r2SCAN+rVV10 gives Rb2Nd2NpS6 (space group C2/m) an electron effective mass along b of 1.9 m₀ and an electron effective mass along a of 5.5 m₀.